DFT results

Hf2ZrPt (space group P4/mmm) was studied in r2SCAN, where its bulk modulus B0 equals 132 GPa. Within r2SCAN, tetragonal ZnAl8 (space group I4/mmm, No. 139) is found to have an interband contribution to ε2 at 0.5 eV of 83, an interband contribution to ε2 at 0.75 eV of 60, an interband contribution to ε2 at 1 eV of 54, an interband contribution to ε2 at 1.25 eV of 22, an interband contribution to ε2 at 1.5 eV of 17 and an interband contribution to ε2 at 2 eV of 43. Within r2SCAN, tetragonal Mg4RhCu (space group P4/mmm, No. 123) is found to have a bare intraband plasma frequency ħω_p of 6.09 eV, a lowest of the three principal unscreened plasma energies of 5.56 eV, a lowest volume plasmon energy Ep of 12.42 eV, a −Re(ε)/Im(ε) at a wavelength of 633 nm of 0.52, a solar absorptance αs (opaque) of 31 % and a VLT (10 nm film) of 24 %. Within r2SCAN, CuAg2Au (space group P4mm) is found to have a nearest-neighbour bond length d(Cu–Au) of 2.66 Å, a nearest-neighbour bond length d(Cu–Ag) of 2.69 Å and a shortest Ag–Ag distance of 2.89 Å. The 119Sn Mössbauer spectrum of hexagonal LaMn6Sn4Ge2 (space group P6/mmm, No. 191) was studied in r2SCAN, where its site-averaged isomer shift δIS (CaSnO3 or SnO2 reference) equals 2.11 mm/s. Within HSE06, monoclinic Li2Co(CO3)2 (space group P21/c, No. 14) is found to have a maximum absolute site-projected moment within Co spheres of 2.61 Bohr magnetons. orthorhombic Ba3AsP (space group Cmmm, No. 65) was studied in r²SCAN+rVV10, where its density of states effective mass for electrons equals 0.37 m₀, its effective conduction band density of states (300 K) equals 5.7e+18 per cm³, its energy separation between the two lowest conduction bands equals 0.20 eV, its effective mass of holes equals 0.30 m₀, its hole density-of-states effective mass equals 0.44 m₀ and its effective density of states at the valence band edge at 300 K equals 7.4e+18 per cm³. Within r2SCAN, tetragonal ScNi2Pt (space group P4/mmm, No. 123) is found to have a real relative permittivity (n² − k²) at 633 nm of 6.1 and an imaginary part of the relative permittivity at 633 nm of 43.